At the r2SCAN+rVV10 level, Hf2TiTe6 [R-3] shows a density of states within about 0.2 eV of the Fermi level of 0.329 states/eV per atom.
According to HSE06 hybrid DFT, CaZr2Pt2 [I4/mmm] has a lowest optical phonon at the zone centre (negative if imaginary) of 106.1 cm⁻¹.
At the GFN1-xTB (tight binding) level, Al4BAs5 [R3m] shows an elastic constant C44 of 20.78 GPa, a Poisson's ratio (Hill average) of 0.354, a Vickers hardness (empirical estimate) of 3.881 GPa, a longitudinal speed of sound in a polycrystal of 5.264 km/s, a transverse speed of sound in a polycrystal of 2.504 km/s and an elastic Debye temperature of 309.0 K.
According to HSE06 hybrid DFT, Ti3VC2Si2 [P3m1] has a volume of 12 Å³/atom.
At the vdW-DF-cx level, Zr3GeO8 [Pmmm] shows a mean electron effective mass of 0.34 m_e.
According to MACE-MPA-0 (machine-learned potential), trigonal BaSi2 [P-3m1] ((11-20) plane strained biaxially by -1.5%) has an energy relative to the unstrained cell of 3.188 meV/atom and a mean in-plane stress, positive in tension of -1.347 GPa.
At the r2SCAN meta-GGA level, NbPdGa [P-6m2] shows a theoretical band gap of 0.0 eV.
At the SG4 level, MgHg3Te4 [P-43m] (remark: doubtful: the gap is so narrow that the bands may be crossed or inverted) shows a theoretical smallest direct gap of 0.018 eV.
According to r2SCAN meta-GGA, AuSbO4 [I-4] has a density of 6.968 g/cm³, a mean distance to the nearest neighbour of 1.921 Å and a lattice constant a of 6.221 Å.
According to r2SCAN meta-GGA, CaNiSn [P4/nmm] has a volume of 22 Å³/atom.
According to r2SCAN meta-GGA, V2O5 [Cc] has a formation energy of -2.4 eV/atom. In experiments on V2O5 (Pmmn), the formation enthalpy is -373 kcal/mol (298 K).
At the PET-OMAD-S (machine-learned potential) level, BaIn2S2Se2 [Cccm] (remark: without LO-TO splitting) shows a highest zone-center phonon frequency of 327 cm-1.
At the MS0 level, SrCdAgSn2 [I-4m2] shows a density of states within about 0.2 eV of the Fermi level of 0.219 states/eV per atom.
At the PBEsol+D3(BJ) level, Mg5CdTeS2Se3 [Pmm2] shows a formation energy of -1.1 eV/atom.
At the r2SCAN meta-GGA level, ZrTa2C3 [Immm] shows a volume of 12 Å³/atom.
At the BEEF-vdW level, Nb2CN [P63/mmc] shows a theoretical band gap of 0.0 eV.
At the DFT (PBEsol) level, ZrSc2Pt3Pd3In3 [Imm2] (-1% biaxial strain in the (100) plane) shows a theoretical band gap of 0.0 eV.
According to vdW-DF3-opt1, 1T-HfSe2 has a volume of 25 Å³/atom.
According to PET-OMAD-S (machine-learned potential), Ti3Cu2 [I4/mmm] has an elastic constant C44 of 83.52 GPa, a Poisson's ratio (Hill average) of 0.319, a longitudinal speed of sound in a polycrystal of 5.504 km/s, a transverse speed of sound in a polycrystal of 2.840 km/s and an elastic Debye temperature of 389.3 K. When Cu0.4Ti0.6 (alloy, amorphous) is measured, the Debye temperature is 306 K (calorimetric, melt-spun ribbon, from low-temperature T^3 term, pulse calorimetry).
According to DFT (PBEsol), CuHf2P3 [P-4m2] has a volume of 16 Å³/atom.
At the r2SCAN meta-GGA level, tetragonal MgH2 shows an elastic constant C33 of 144.2 GPa, an elastic constant C44 of 41.19 GPa, a Poisson's ratio (Hill average) of 0.212, a longitudinal speed of sound in a polycrystal of 8.490 km/s, a transverse speed of sound in a polycrystal of 5.130 km/s and an elastic Debye temperature of 784.6 K.
At the HSE06 hybrid DFT level, Ba5Ta4O15 [P-3m1] ((0001)-plane biaxial strain: +3%, cell clamped out of plane) shows a theoretical smallest direct gap of 4.460 eV.
According to r2SCAN meta-GGA, orthorhombic CrB (under +1.2% shear between [100] and [010]) has a mean distance to the nearest neighbour of 1.956 Å, a shortest distance from Cr to its first shell of neighbours of 2.142 Å and a longest distance from Cr to its first shell of neighbours of 2.258 Å.
According to M11, RbP3 [I4/mcm] has a theoretical band gap of 5.8 eV.